| Formula | Symmetry | System | Method | Remark | Result | observed |
|---|---|---|---|---|---|---|
| CoSn-type InNi | - | - | isotropic Eliashberg theory in PBEsol | - | superconducting temperature by isotropic Eliashberg theory 0.0 K | - |
| Mg2SiO4 | Cmc21 | - | r²SCAN | - | mean electron effective mass 0.40 m_e | - |
| BaLa2Sn3O10 | P4/mmm | - | HSE | - | calculated band gap 4.0 eV | - |
| Sn3Se2S4 | C2/m | - | HSE | - | calculated least direct gap 1.77 eV | - |
| beta-SnS | - | - | vdW-DF3-opt2 | - | net magnetic moment 0.0 μB/atom | - |
| NaAg2BiO4 | P2/c | - | r²SCAN | - | density 7.53 g/cm³; energy above competing phases 14 meV/atom; cohesive energy 3.40 eV/atom | - |
| AlGaSrO4 | P1, #1 | - | r²SCAN | - | volume 14 Å³/atom | - |
| CuBaSbSe3 | Ama2, #40 | - | r²SCAN | - | density 5.87 g/cm³; energy above competing phases 38 meV/atom; cohesive energy 3.64 eV/atom | - |
| Zr3Sc2Si3 | P63/mcm, #193 | - | GGA-PBEsol | - | net magnetic moment 0.0 μB/atom | - |
| KGeBrF2 | Pnma, #62 | - | r2SCAN+rVV10 | - | density 3.14 g/cm³; energy above competing phases 87 meV/atom; cohesive energy 3.78 eV/atom | - |
| Cd3MgLiP3 | Cm, #8 | - | r2SCANh | - | calculated band gap 1.4 eV | - |
| Lu2OBrCl5 | Cm | - | r2SCAN+D4 | - | net magnetic moment 0.0 μB/atom | - |
| SmO(OH) | P21 | - | r²SCAN | 4f moments left out | net magnetic moment 0.0 μB/atom | - |
| cotunnite-type SnCl2 | - | - | HSE | - | calculated band gap 3.9 eV | band gap = 3.9 eV |
| In2Sr5N3 | Cmmm, #65 | - | a learned potential, which relaxed it where DFT didn't | - | volume, as a learned potential alone relaxes it 24.31 Å³ per atom; formation energy, as a learned potential alone relaxes it -0.490 eV per atom; energy above rivals, as a learned potential alone relaxes it 106 meV per atom | - |
| Cd2PdSr | Cmcm, #63 | wavelength: 532, thickness: 10 | PBEsol, from the optical spectrum | - | plasma energy of the free electrons 4.61 eV | - |